Crystal & Symmetry & Case & Theory & Remark & Result \\
\hline
N absorbed interstitially beneath the Si-terminated RhSi(011) surface (MnP-type structure) & - & lattice axes b < a < c, N coverage 5.1 nm⁻² (4 atoms per cell), most weakly bound adatom in its most stable site up to 2.15 Å deep, other adatoms remaining on the surface & rev-vdW-DF2 & - & largest displacement of a host atom (in the cell, from all its N atoms together) 1.09 Å; strain energy of the host lattice (in the cell, from all its N atoms together) 4.42 eV \\
otherwise clean InP(111)A-2×2 & - & reaction AsH2C(CH3)3(g) + CH3* → AsHC(CH3)3* + CH4(g) (exchange with a surface group; the molecule's H atom bonds to the surface group's C atom, and the rest of the molecule stays on the surface) at a surface In atom, a neighbouring P bears H, 1.80 nm² cell & HSE06-D3(BJ)//r2SCAN+rVV10 & not checked against measurements & adsorption energy before reaction (negative if bound) -1.04 eV; reaction energy (from the separated reactants to the separated products) -1.38 eV; reaction energy (from the separated reactants to the adsorbed products, before desorption) -1.61 eV; desorption energy of the gaseous product 0.23 eV \\
a-In-Ga-O (cation ratio In:Ga = 2:1) & - & O atom (bonded to 1 In and 2 Ga; 2.96 Å from the defect) at interstitial H (charge -1; as a hydroxyl; nearest metals Ga at 2.4 Å, In at 2.7 Å, In at 2.8 Å, Ga at 2.8 Å and In at 3.0 Å) & r²SCAN & such values missed their lab check; a learned potential made the glass; it may ionize in a larger cell; metals trap two of the electrons, and in HSE06 such forms are almost never as stable as charge +1 & quadrupole coupling C_Q of ¹⁷O 5.24 MHz; field-gradient asymmetry η 0.33 \\
low quartz (silica) & - & gallium at the silicon position paired with the copper interstitial, charge +1, spin 1/2, about C1 symmetry, nucleus: Ga with 4 O at 1.74 to 1.91 Å, part of the defect, 2.8 Å from the atom with the most spin & HSE06 & - & net spin on the atom (in its Voronoi cell) -0.001 electrons; net s spin on the atom (in its PAW sphere) -0.001 electrons; net p spin on the atom (in its PAW sphere) -0.001 electrons; net d spin on the atom (in its PAW sphere) -0.001 electrons \\
cleavage of SiH₃Cl* into SiH₃* + Cl* on a NiSi₂(111) slab terminated by Si and pre-covered by 1.7 PF₃ per nm² & - & surface cell area 1.15 nm² & harmonic transition-state theory on r2SCAN+rVV10//rev-vdW-DF2 & the same calculation in rev-vdW-DF2 missed its lab check on clean surfaces' barriers; only an estimate, as no saddle converged & log10 of the forward rate constant in s⁻¹ (200 °C) 6.9; log10 of the forward rate constant in s⁻¹ (300 °C) 7.6; log10 of the forward rate constant in s⁻¹ (400 °C) 8.2 \\
hydrogen-covered InN(0001) & - & reaction N2H4(g) + H* → N2H3* + H2(g) (exchange with a surface group; the molecule's H atom bonds to the surface group's H atom, and the rest of the molecule stays on the surface) at a surface In atom, θ(H) = 3/4, in-plane cell area 1.30 nm² & transition-state theory on r2SCAN+rVV10 & not checked against measurements; other bonds change too & log10 of the rate constant of crossing the barrier in s⁻¹ (from the adsorbed state, 400 °C) 7.4; log10 of the rate constant of crossing the barrier in s⁻¹ (from the adsorbed state, 550 °C) 8.5; log10 of the rate constant of crossing the barrier in s⁻¹ (from the adsorbed state, 700 °C) 9.2 \\
gaseous GeH2(iPr) & - & name: dihydrido(isopropyl)germanium & binary-encounter-Bethe (BEB) theory on G0W0 levels//ωB97X-D3(BJ) & not checked against measurements & total electron-impact ionization cross section at 70 eV 13.7 Å²; total electron-impact ionization cross section at 100 eV 12.9 Å²; total electron-impact ionization cross section at 200 eV 9.85 Å²; total electron-impact ionization cross section at 500 eV 5.59 Å²; total electron-impact ionization cross section at 1000 eV 3.34 Å² \\
an adlayer of CN on Ir(100) & - & 1.19 nm² cell & r2SCAN+rVV10//rev-vdW-DF2 & lies above a mixture of thinner and denser layers in rev-vdW-DF2 & mean formation energy per adsorbate (10.9 per nm², against CH4(g), NH3(g) and H2(g)) 2.86 eV \\
Ge(100)-(2×1)-H with singly H-terminated dimer atoms & - & reaction Ge-H* + Zr(NMe2)4 → Ge-Zr(NMe2)3* + HNMe2 (ligand exchange on a hydrogen-ended surface), 1.28 nm² surface cell & r2SCAN+rVV10 & not checked against measurements & adsorption energy before reaction (negative if bound) -0.70 eV; reaction energy (from the separated reactants to the separated products) -0.55 eV; reaction energy (from the separated reactants to the adsorbed products, before desorption) -1.06 eV; desorption energy of the gaseous product 0.52 eV \\
N on O's site near the interface of amorphous HfO2 on amorphous InGaZn4O7 & - & 0.7 Å into the amorphous HfO2 from interface 2, at a site bonded to 3 Hf & TASK & one site in one model; a metastable level in HSE06; the same calculation in HSE06 missed its lab check & transition level above valence band of amorphous InGaZn4O7 (0/-1) 1.05 eV \\
hydroxylated m-HfO₂(1̄11) slab with 2.3 singly coordinated and 2.3 bridge-bonded OH groups per nm² of surface & - & S atom (bonded to 3 F, and to O of the surface) of intact adsorbed SF4, at a coverage of 0.76/nm² & r2SCAN ΔSCF on r2SCAN+rVV10 geometries & its lab check passed, but had no case like this; partly dissociated, with a bond stretched by over 18%; at best metastable, as a reacted form is lower; less sure, as electrons probably drifted into a level that the hole pulls down; functionals disagree widely & core-level S 2p3/2 binding energy (from the vacuum level of the adsorbate-free surface, calibrated to one measured line) 175.21 eV \\
ZnS & P63mc & wurtzite structure, in tension along [0001], other stresses relaxed & r²SCAN & - & volume change (at 1% tensile strain) 0.5 %; volume change (at 2.5% tensile strain) 1.4 %; volume change (at 5% tensile strain) 2.8 %; volume change (at 7.5% tensile strain) 4.4 %; volume change (at 10% tensile strain) 6.2 %; volume change (at 12.5% tensile strain) 8.3 % \\
ZnF₂ (110) & - & ligand transfer F* + AlCl2(CH3) → Cl* + AlFCl(CH3), which hands Cl to a top Zn atom (originally bonded to 5 F), 1.65 nm² surface cell & HSE06-D3(BJ)//r2SCAN+rVV10 & not checked against measurements & energy of the most strongly bound state found (relative to the separated reactants) -3.16 eV; reaction energy (from the most strongly bound state found to the separated products) 2.69 eV \\
monoclinic zirconia & P2₁/c, No. 14 & niobium at the zirconium position paired with yttrium at the zirconium position, charge +1, spin 1/2, about C1 symmetry, nucleus: Nb with 7 O at 1.89 to 2.28 Å, part of the defect, 3.69 Å from the atom with the most spin & HSE06 & - & net spin on the atom (in its Voronoi cell) -0.002 electrons; net d spin on the atom (in its PAW sphere) -0.002 electrons \\
silicon & - & gallium at a substitutional site paired with the chromium interstitial, charge 0, spin 5/2, about C3v symmetry, nucleus: Si with 4 Si at 2.35 to 2.36 Å, 4.55 Å from the atom with the most spin, mean of 3 alike & PBEsol on HSE06 geometries & the isotropic part lacks core polarization & isotropic ²⁹Si hyperfine coupling a -3.81 MHz; axial ²⁹Si hyperfine coupling b (A∥ = a + 2b) -0.14 MHz \\
clean Ta(110) single-crystal surface & - & ordered monolayer of the carboxylic acid C12H24O2 (R-COOH → RCOO* + ½ H2, R = undecyl) & optB88-vdW on rev-vdW-DF2 geometries & not checked against measurements; a small difference, which magnifies errors; at one density or more, a carboxylate has bent over, and binds through its carbon too & reaction energy per added molecule (on going from 3.72 to 4.35 per nm², negative if favourable) -3.3 eV; reaction energy per added molecule (on going from 4.35 to 5.21 per nm², negative if favourable) -3.7 eV \\